FeMgIn3 (#221) by DFT (LDA) (remark: not the ground state; doubtful) → density of states within about 0.2 eV of the Fermi level 0.619 states/eV per atom